- bilayer of α-In2Se3-type Ga2Te3 (fourfold side up) on α-In2Se3-type Ga2Te3 (fourfold side down) in AbBcA AbCcA stacking, stacking written from the bottom layer up, anion sites capitalized: r2SCAN+rVV10 (remark: not checked against measurements; a layer's own planes slip at some shifts, so it may keep its form only by symmetry) energy relative to AbBcA BcAaB stacking 109.41 meV per unit cell, vertical separation between the closest atomic planes of neighboring layers 4.200 angstrom